1. RbLi2ErCl6 in P312: HSE (remark: 4f levels left out) calculated E_gap 6.9 eV
2. Mn2WP12 in C2/c, no. 15: r²SCAN shear elastic modulus 134 GPa, Young's modulus 312 GPa